Calculations on a (100)-oriented surface of Ag<sub>2</sub>ClBr (space group Fmm2, no. 42) (5.6 Å thick film) with HSE06 yield an electron affinity (EA) of 3.59 eV. With HSE06, we obtain for Tl<sub>2</sub>PdF<sub>6</sub> (space group P-3m1, no. 164) a ΔE<sub>f</sub> of -1.68 eV atom⁻¹. Calculations on AuScBaTe<sub>3</sub> (space group Cmcm, no. 63) with AM05 yield a ΔE<sub>f</sub> of -1.13 eV atom⁻¹. With MACE-MPA-0 (machine-learned potential), we obtain for the (101) surface of HfTa5Mo4 (space group P4/mmm) (12.6 Å film) a surface energy per unit area of 2.92 J/m^2. Calculations on a (100)-oriented surface of WHfO<sub>4</sub> (space group P4/nmm, no. 129) (7.1 Å thick film) with r2SCAN (remark: doubtful: the cells may differ in a second way, such as a distortion that only some of them made, so their differences needn't come from the stated change) yield a surface energy per unit area of 1.17 J/m^2. Calculations on a bismuth-on-nickel substitution (BiNi) in NiMg<sub>3</sub>O<sub>4</sub> (space group Pm-3m, no. 221) (1-in-8 replacement) with r2SCAN yield an a-axis length of 4.242 angstrom, a mean dopant-site bond length (CN = 6) of 2.257 angstrom and a relative variation of the volume per atom of 3.924 %. Calculations on W<sub>8</sub>Ta<sub>2</sub>Ti (space group C2/m, no. 12) with r2SCAN yield a separation of the closest pair of atoms of 2.724 angstrom. With r²SCAN+SOC, we obtain for a phosphorus-on-selenium substitution (PSe) (3-fold site) in CuPt<sub>4</sub>Se<sub>8</sub> (space group R-3m, no. 166) (1-in-16 replacement) an average DOS within approximately ±0.4 eV of the Fermi level of 0.252 states/eV per atom. With PBEsol, we obtain for the (10-10) surface of WRu5 (space group P-62m) (8.2 Å film) an E<sub>vac</sub> − E<sub>F</sub> of 4.53 eV. Calculations on a (100)-oriented surface of IrHf<sub>2</sub>Si<sub>2</sub> (space group P4/mbm, no. 127) (9.3 Å thick film) with rev-vdW-DF2 yield a calculated energy gap of 0.00 eV. With HSE06, we obtain for a (11-20)-oriented surface of AlCrTiC (space group P-6m2, no. 187) (4.4 Å thick film) an E<sub>vac</sub> − E<sub>F</sub> of 3.60 eV. With r2SCAN, we obtain for FeCo2 (space group P-3m1) an average DOS within approximately ±0.4 eV of the Fermi level of 0.747 states/eV per atom, a spin polarisation of the electronic states near the Fermi level of -63.53 % and a largest atomic spin magnetic moment of 3.011 Bohr magnetons. With HSE06, we obtain for a tin-on-gallium substitution (SnGa) in AlGaNiO<sub>4</sub> (space group Imma, no. 74) (1-in-4 replacement) (remark: not the ground state; doubtful: the moment doesn't fit the electron count, so bands are partly filled on this k-mesh) a calculated largest energy gap near the Fermi level of 2.191 eV, a calculated occupied-unoccupied gap of 0.000 eV, a M<sub>tot</sub> per cell of 8 Bohr magnetons and a largest atomic spin magnetic moment of 1.720 Bohr magnetons. With HISS+SOC, we obtain for a (100)-oriented surface of HgCd<sub>2</sub>SSe<sub>2</sub> (space group Cmc2<sub>1</sub>, no. 36) (12.8 Å thick film) a calculated energy gap of 2.10 eV. With r2SCAN, we obtain for a neutral calcium vacancy defect (VCa) (14-fold site) in Sn<sub>3</sub>Pd<sub>2</sub>Ca<sub>3</sub> (space group P-1, no. 2) (32-atom simulation cell, with respect to the elemental phases) a ΔE<sub>f</sub> of 2.19 eV. With PET-MAD-S 1.6 (machine-learned potential), we obtain for Ag4Zn3 (space group I4/mmm) (remark: without LO-TO splitting) a highest Γ-point phonon frequency of 163 1/cm. With vdW-DF2, we obtain for a (100)-oriented surface of GaSrN (space group P4/nmm, no. 129) (13.2 Å thick film) an average DOS within approximately ±0.2 eV of the Fermi level of 0.155 states/eV per atom. Calculations on a (010)-oriented surface of Lu<sub>2</sub>S<sub>2</sub>Te (space group Immm, no. 71) (13.1 Å thick film) with HISS yield a calculated min. direct gap of 3.078 eV. With HSE06, we obtain for HgSn<sub>2</sub>PbTe<sub>4</sub> (space group P2/m, no. 10) an average DOS within approximately ±0.4 eV of the Fermi level of 0.256 states/eV per atom. With r2SCAN, we obtain for the (11-20) surface of VCoSi (space group P63mc) (5.8 Å film) a surface energy per unit area of 2.80 J/m^2. Calculations on a neutral chlorine-on-arsenic antisite (ClAs) in Ca<sub>3</sub>AsClBr<sub>2</sub> (space group P4/mmm, no. 123) (28-atom simulation cell) with HSE06 yield a calculated largest energy gap near the Fermi level of 2.847 eV and a calculated occupied-unoccupied gap of 0.000 eV. With PBEsol, we obtain for Ag4Bi2Sb2TeSe7 (space group P1) (middle pair) (remark: doubtful: the reference from which the result counts may be unsound) a defect pairing energy (negative when pairing is favourable) of 0.009 eV. Calculations on Rh<sub>2</sub>CaGe<sub>2</sub> (space group I4/mmm, no. 139) with HSE06 yield an average DOS within approximately ±0.2 eV of the Fermi level of 0.225 states/eV per atom. With r²SCAN+rVV10, we obtain for an ultrathin sheet of RhBiBr<sub>6</sub> (space group C2, no. 5) (N = 3 layers) an E<sub>vac</sub> − E<sub>VBM</sub> of 6.52 eV. With r2SCAN, we obtain for SnSi2Ge3 (space group C2/m) an a-axis length of 17.71 angstrom, a cell length b of 4.069 angstrom, a lattice constant c of 8.130 angstrom, a crystal density of 4.577 g cm⁻³, an average nearest-neighbor distance ⟨d<sub>NN</sub>⟩ of 2.423 angstrom and a β (conventional cell) of 103.4 deg. Calculations on a neutral V vacancy in Ca2VO3 (space group Immm) (36-atom cell, from the pure elements) with HSE06 (remark: doubtful: it includes the strain energy of another functional's geometry) yield a ΔE<sub>f</sub> of 2.23 eV. Calculations on a (110)-oriented surface of AgPt<sub>4</sub> (space group I4/m, no. 87) (13.3 Å thick film) with PBEsol yield a surface energy per unit area of 2.43 J/m^2. Calculations on a chlorine-on-tellurium substitution (ClTe) in Nb<sub>2</sub>Se<sub>3</sub>Te (space group P-6m2, no. 187) (1-in-6 replacement) with PET-OMat-S (machine-learned potential) (remark: doubtful: it includes the strain energy of another functional's geometry) yield an energy of substitution of -1.61 eV. With HSEsol, we obtain for CrHf<sub>2</sub>N<sub>3</sub> (space group I4/mmm, no. 139) a calculated energy gap of 0.00 eV. Calculations on the (110) surface of Ti2NbRh3 (space group P4/mmm) (6.2 Å film) with r2SCAN yield an E<sub>vac</sub> − E<sub>F</sub> of 4.27 eV. Calculations on P substituting for Bi (site 2 of 2) in Ba8Bi5Te (space group I-4) (1 in 10) with PBEsol yield an average DOS within approximately ±0.4 eV of the Fermi level of 0.656 states/eV per atom. Calculations on Ga<sub>2</sub>NiSc (space group Cmcm, no. 63) with vdW-DF2 yield an average DOS within approximately ±0.2 eV of the Fermi level of 0.416 states/eV per atom.